DFT results

Compound & Symmetry & Case & Method & Result \\
\hline
CuTlSe & P4/nmm & - & BEEF-vdW & mean atomic volume 25 Å^3/atom \\
ordered Ge₀.₇₅Si₀.₂₅C & P6̄m2 & -2% uniaxial strain along [11-20] & evGW@r2SCAN & calculated smallest direct gap 2.323 eV \\
Bi₂CuNaO₂Se₂ & P4̄m2 & - & HSE06 & calculated band gap 1.5 eV \\
NiCo₃Pt & R3m & +0.75% uniaxial strain along [010] & PBEsol & D(E) averaged from about 0.2 eV below to about 0.2 eV above EF 1.136 states/eV per atom; spin polarization ratio near the Fermi energy -71.69 %; largest single-site spin moment (m_max) 1.805 μ_B; total energy per atom referenced to zero strain 0.664 meV/atom; stress along the uniaxial loading direction (positive for tension) 2.446 GPa \\